Computed values

According to r2SCAN, CoInSc2 (P4/mmm) has a volume of 19.1 Å³ per atom.

At the r2SCAN level, CdHgSTe (Pm) shows a volume of 30.3 Å³ per atom.

At the mBEEF level, Ba4O3 (P-43m) (biaxial ε_∥ = +2.4%, (111) plane) shows a volume of 32.4 Å³ per atom.

According to LDA, Rb3Se4V (I-43m) has a volume of 31.6 Å³ per atom.